HSE06 predicts that an O vacancy with 2 Y in place of 2 Hf beside it near the interface of monoclinic HfO2(001) on amorphous SiO2 (0.7 Å into the monoclinic HfO2 from interface 1) (remark: one site in one model; this method missed its lab check) has a defect level (0/-1) measured from the valence band edge of monoclinic HfO2 of 5.15 eV.